Q: What does r²SCAN-D4//ωB97X-D3(BJ) give for the gas-phase dissociative electron attachment e⁻ + MoCl5(OMe2) → MoCl5⁻ + Me2O (remark: not checked against measurements)?
A: The thermochemical threshold energy at 0 K is -3.25 eV.

Q: What does B2GP-PLYP-D3(BJ)//ωB97X-D3(BJ) give for dissociative electron attachment to gas-phase BiBr2 yielding BiBr⁻ + Br (remark: not checked against measurements)?
A: The thermochemical threshold energy at 0 K is 0.59 eV.

Task: estimate the r²SCAN-D4//ωB97X-D3(BJ) result for the reaction YCl2Br(g) + e⁻ → YCl2⁺(g) + Br(g) + 2e⁻ (remark: not checked against measurements).
Answer: thermochemical threshold energy at 0 K 11.22 eV

Task: estimate the PBE0-D3(BJ)//ωB97X-D3(BJ) result for the fragmentation of an isolated GeCl3(NCO) molecule into GeCl3⁻ and NCO upon electron attachment (remark: not checked against measurements).
Answer: thermochemical threshold energy at 0 K 0.06 eV

Q: What does r²SCAN-D4//ωB97X-D3(BJ) give for the gas-phase dissociative electron attachment e⁻ + Si(SiMe3)F2 → SiF2 + SiMe3⁻ (remark: not checked against measurements)?
A: The thermochemical threshold energy at 0 K is 0.88 eV.

Q: What does ωB97M-V//ωB97X-D3(BJ) give for the gas-phase dissociative electron attachment e⁻ + GeMe3(StBu) → GeMe3 + StBu⁻ (remark: not checked against measurements)?
A: The thermochemical threshold energy at 0 K is 1.35 eV.

Q: What does CCSD(T)//ωB97X-D3(BJ) give for the loss of Br⁻ from NH2Br on gas-phase electron attachment to leave neutral NH2 (remark: not checked against measurements)?
A: The thermochemical threshold energy at 0 K is -1.15 eV.

Q: What does r²SCAN-D4//ωB97X-D3(BJ) give for the gas-phase dissociative electron attachment e⁻ + ZrCl4(C2H4) → ZrCl3(C2H4) + Cl⁻ (remark: not checked against measurements)?
A: The thermochemical threshold energy at 0 K is 0.34 eV.

Task: estimate the B2GP-PLYP-D3(BJ)//ωB97X-D3(BJ) result for the reaction GaHF2(g) + e⁻ → GaF2⁺(g) + H(g) + 2e⁻ (remark: not checked against measurements).
Answer: thermochemical threshold energy at 0 K 12.57 eV

Task: estimate the ωB97M-V//ωB97X-D3(BJ) result for the fragmentation of an isolated SiH3(OH) molecule into SiH3⁻ and OH upon electron attachment (remark: not checked against measurements).
Answer: thermochemical threshold energy at 0 K 3.81 eV

Task: estimate the r²SCAN-D4//ωB97X-D3(BJ) result for the gas-phase dissociative ionization e⁻ + CuCp(C2Me2) → Cu(C2Me2) + Cp⁺ + 2 e⁻ (C2Me2: 2-butyne) (remark: not checked against measurements).
Answer: thermochemical threshold energy at 0 K 11.82 eV

Task: estimate the ωB97M-V//ωB97X-D3(BJ) result for the gas-phase dissociative electron attachment e⁻ + NbCl4(NHMe) → NbCl4 + NHMe⁻ (remark: not checked against measurements).
Answer: thermochemical threshold energy at 0 K 2.12 eV

Task: estimate the r²SCAN-D4//ωB97X-D3(BJ) result for the reaction GeH(NH2)3(g) + e⁻ → Ge(NH2)3⁺(g) + H(g) + 2e⁻ (remark: not checked against measurements).
Answer: thermochemical threshold energy at 0 K 9.44 eV

Q: What does PBE0-D3(BJ)//ωB97X-D3(BJ) give for the gas-phase dissociative electron attachment e⁻ + Se(iPr)2 → Se(iPr) + iPr⁻ (remark: not checked against measurements)?
A: The thermochemical threshold energy at 0 K is 2.86 eV.

Q: What does PBE0-D3(BJ)//ωB97X-D3(BJ) give for the gas-phase ion-pair formation e⁻ + Hf(vinyl)(OMe)3 → Hf(vinyl)(OMe)2⁺ + OCH3⁻ + e⁻ (remark: not checked against measurements)?
A: The thermochemical threshold energy at 0 K is 9.43 eV.

Q: What does B2GP-PLYP-D3(BJ)//ωB97X-D3(BJ) give for the fragmentation of an isolated InH(NH2) molecule into InH⁻ and NH2 upon electron attachment (remark: not checked against measurements)?
A: The thermochemical threshold energy at 0 K is 1.37 eV.

Q: What does r²SCAN-D4//ωB97X-D3(BJ) give for the gas-phase dissociative electron attachment e⁻ + Hf(NH2)(NMe2)2 → Hf(NH2)(NMe2) + NMe2⁻ (remark: not checked against measurements)?
A: The thermochemical threshold energy at 0 K is 3.64 eV.

Task: estimate the B2GP-PLYP-D3(BJ)//ωB97X-D3(BJ) result for the gas-phase dissociative electron attachment e⁻ + GeMeI3 → GeI3 + CH3⁻ (remark: not checked against measurements).
Answer: thermochemical threshold energy at 0 K 2.98 eV

Q: What does PBE0-D3(BJ)//ωB97X-D3(BJ) give for the NiPr2⁻ + InH2 fragmentation channel in DEA to gaseous InH2(NiPr2) (remark: not checked against measurements)?
A: The thermochemical threshold energy at 0 K is 1.89 eV.

Task: estimate the r²SCAN-D4//ωB97X-D3(BJ) result for the gas-phase dissociative electron attachment e⁻ + SiEt → Si⁻ + C2H5 (remark: not checked against measurements).
Answer: thermochemical threshold energy at 0 K 1.09 eV

Q: What does r²SCAN-D4//ωB97X-D3(BJ) give for the gas-phase dissociative electron attachment e⁻ + PH2(tBu) → PH(tBu)⁻ + H (remark: not checked against measurements)?
A: The thermochemical threshold energy at 0 K is 2.33 eV.

Q: What does B2GP-PLYP-D3(BJ)//ωB97X-D3(BJ) give for dissociative electron attachment to gas-phase CF2ClI yielding CFClI⁻ + F (remark: not checked against measurements)?
A: The thermochemical threshold energy at 0 K is 2.47 eV.

Task: estimate the r²SCAN-D4//ωB97X-D3(BJ) result for the gas-phase dissociative ionization e⁻ + SiBr(OMe)3 → Si(OMe)3⁺ + Br + 2 e⁻ (remark: not checked against measurements).
Answer: thermochemical threshold energy at 0 K 10.54 eV

Q: What does B2GP-PLYP-D3(BJ)//ωB97X-D3(BJ) give for the gas-phase ion-pair formation e⁻ + MoOCl → MoCl⁺ + O⁻ + e⁻ (remark: not checked against measurements)?
A: The thermochemical threshold energy at 0 K is 13.06 eV.